Y4O5Te (P-3m1) | r2SCAN meta-GGA | calculated E_gap: 0.94 eV
KSbO3-type Ir3La3O11 | r2SCAN meta-GGA (remark: the magnetic order is undecided) | largest atomic magnetic moment: 0.48 Bohr magnetons | saturation magnetisation μ_0M_s: 0.00 T | magnitude of the spin polarisation of the Fermi-level density of states: 0.00 % | energetic preference for ferromagnetism over the lowest-lying alternative ordering: -17 meV per magnetic atom
V32N3 (203) (P2/m) | r2SCAN meta-GGA | WF: 3.74 eV
GaSCl (R3m) | HSE06+D3 | calculated E_gap: 3.96 eV
Sc6HfZr2 (Amm2), (133) surface | DFT (PBEsol) | specific surface energy: 1.50 J m⁻²
CuNiO2 (C2/m), (100) surface | r²SCAN+U | valence band maximum below the vacuum level: 5.37 eV
Mg4N2S (Fd-3m) | HSE06 hybrid DFT | calculated E_gap: 3.33 eV
Al3CuLa (I4mm) | r2SCAN meta-GGA | formation energy from the elements: -0.51 eV/atom